Calculated properties

HISS run on N on O's site with added H near the interface of amorphous Al2O3 on amorphous InGaZn4O7, 6.4 Å into the amorphous InGaZn4O7 from interface 1 (remark: one site in one model; a metastable level in HSE06; includes a wider rearrangement of the stack; its depth differs with its charge; the same calculation in HSE06 missed its lab check) finished: defect level (+3/+2) above EV of a-InGaZn₄O₇ = 1.95 eV
HSE06 run on an O vacancy with 2 N in place of 2 O beside it near the interface of amorphous HfO2 on amorphous InGaZn4O7, 0.2 Å into the amorphous HfO2 from interface 1 (remark: one site in one model; one charge is only metastable; the glass itself may hold the carrier; the defect moves or rebonds away from this site; this method missed its lab check) finished: defect level (+4/+3) above EV of a-InGaZn₄O₇ = 2.52 eV, defect level (+3/+2) above EV of a-InGaZn₄O₇ = 2.53 eV, defect level (+1/0) above EV of a-InGaZn₄O₇ = 2.50 eV